Calculated properties

r²SCAN ΔSCF on r²SCAN+rVV10 geometries run on bare, unpassivated NiSi(010) (space group No. 62, Pnma setting, b shortest), surface Ni atom (bonded to 4 Si, and to Zr of the adsorbate; 0.1 Å below the adsorbate-free surface's top heavy atom) beside intact adsorbed Zr(NMe2)4, surface coverage 0.44 nm⁻² (remark: its lab check passed, but had no case like this; the thin slab distorts; the surface is metastable, as it has a lower form; partly dissociated, with a bond stretched by over 18%) finished: ΔEB(Ni 2p3/2) relative to the substrate line = -0.63 eV, initial-state Ni 2p3/2 chemical shift referenced to the substrate signal = -0.74 eV, final-state (screening) contribution to the Ni 2p3/2 binding energy shift from the substrate line = 0.11 eV